ScAlO3 (R32), Si substituting for Al, 1 in 8 by PBEsol => substitution energy 3.2 eV
rhombohedral CGeSi2 (R3m, no. 160), Sb_{Ge} defect, 1 out of 7 by PBE (remark: doubtful) => substitution energy 1.5 eV
alpha-LiMgP, As_{P} defect, 1 out of 16 by PET-OMat-S (machine-learned potential) => substitution energy 0.1 eV
orthorhombic ordered Ge0.125Si0.875 (Amm2, no. 38), Bi_{Ge} defect, 1 out of 4 by LDA (remark: doubtful: it includes the strain energy of another functional's geometry) => substitution energy 1.4 eV
PbCdSSe (R3m), In substituting for Pb, 1 in 7 by MACE-MPA-0 (machine-learned potential) => substitution energy 0.1 eV
orthorhombic AlNbO4 (Pbcn, no. 60), Sn_{Al} defect, 1 out of 8 by PBEsol => substitution energy 5.3 eV
rhombohedral C3Nb3Ta (R3m, no. 160), vanadium on the tantalum site, 1 out of 4 by PBE => substitution energy 0.4 eV
monoclinic GaN6Sc5 (C2/m, no. 12), Sn_{Sc} defect (site 1 of 3), 1 out of 10 by r²SCAN (remark: doubtful: it includes the strain energy of another functional's geometry) => substitution energy 5.6 eV
trigonal AsGa (P3m1, no. 156), C_{As} defect, 1 out of 18 by LDA => substitution energy 2.4 eV
trigonal ClI2K3 (P-3m1, no. 164), S_{I} defect, 1 out of 8 by r²SCAN => substitution energy 2.8 eV
Sn2SSeTe2 (P3m1), I substituting for Te (site 1 of 2), 1 in 8 by r2SCAN+rVV10 (remark: doubtful: it includes the strain energy of another functional's geometry) => substitution energy -0.8 eV
Sn2SiS4 (P21/c), Sb substituting for Sn (3-fold site), 1 in 8 by LDA (remark: doubtful: it includes the strain energy of another functional's geometry) => substitution energy 1.3 eV
ZrNbO4 (P-4m2), N substituting for O (next to 2 Nb), 1 in 16 by SevenNet-l3i5 (machine-learned potential) => substitution energy 2.4 eV
rhombohedral Ag2Nb4O11 (R3c, no. 161), N_{O} defect (site 5 of 5), 1 out of 22 by r²SCAN => substitution energy 5.0 eV
Al3BSb2As2 (Pmm2), Si substituting for B, 1 in 4 by LDA (remark: doubtful: it includes the strain energy of another functional's geometry) => substitution energy -1.1 eV
TaMoCN (R3m), F substituting for C, 1 in 7 by PET-MAD-S 1.6 (machine-learned potential) => substitution energy -1.1 eV
Pt5HgP (P4/mmm), Au substituting for Pt (12-fold site), 1 in 20 by r2SCAN+SOC (remark: doubtful: it includes the strain energy of another functional's geometry) => substitution energy 0.0 eV
tetragonal N3NbTiZr (I4mm, no. 107), Mn_{Ti} defect, 1 out of 5 by PBE (remark: doubtful: it includes the strain energy of another functional's geometry) => substitution energy 3.6 eV
beta-F2Pb, Ag_{Pb} defect, 1 out of 8 by LDA (remark: doubtful: it includes the strain energy of another functional's geometry) => substitution energy 4.6 eV
Sb4S3Se3 (Pmc21), As substituting for Se (5-fold site), 1 in 12 by MACE-MPA-0+D3(BJ) (machine-learned potential) => substitution energy 1.1 eV
trigonal C2SiTi (P3m1, no. 156), vanadium on the titanium site, 1 out of 9 by PBE (remark: doubtful) => substitution energy 0.9 eV
monoclinic GeN4Si2 (Pm, no. 6), Se_{N} defect (site 4 of 8), 1 out of 16 by MACE-MPA-0 (machine-learned potential) => substitution energy 4.1 eV
cubic ordered Cd0.75Zn0.25S (P-43m, no. 215), Cu_{Cd} defect, 1 out of 12 by LDA => substitution energy 1.3 eV
triclinic ordered Sn0.25Si0.75 (P1, no. 1), P_{Si} defect (site 9 of 9), 1 out of 18 by r²SCAN (remark: doubtful: it includes the strain energy of another functional's geometry) => substitution energy 0.0 eV
C15 HfZn2, vanadium on the hafnium site, 1 out of 8 by MACE-MPA-0 (machine-learned potential) => substitution energy 0.6 eV
rhombohedral CNTaTi (R3m, no. 160), O_{N} defect, 1 out of 7 by MACE-MPA-0 (machine-learned potential) => substitution energy -1.5 eV
trigonal MoS3SeTi (P3m1, no. 156), As_{S} defect (site 3 of 3), 1 out of 12 by LDA => substitution energy 2.3 eV
orthorhombic ordered Sn1.5GeSi0.5N4 (Imm2, no. 44), Bi_{Ge} defect, 1 out of 4 by MS2 (remark: doubtful: it includes the strain energy of another functional's geometry) => substitution energy 3.2 eV
Y2CdS4 (I41/amd), Bi substituting for Cd, 1 in 4 by LDA => substitution energy 1.8 eV
rock-salt PbSe, P_{Se} defect, 1 out of 16 by WC (remark: doubtful: it includes the strain energy of another functional's geometry) => substitution energy 1.9 eV
Zr4CN3 (P2/m), Se substituting for N (site 1 of 3), 1 in 12 by PET-OMAD-S (machine-learned potential) => substitution energy 3.4 eV
trigonal In3P2Sb (P3m1, no. 156), Te_{Sb} defect, +2% (0001) biaxial strain ({111} of the parent cubic lattice), 1 out of 4 replaced by MACE-MPA-0 (machine-learned potential) => substitution energy -0.3 eV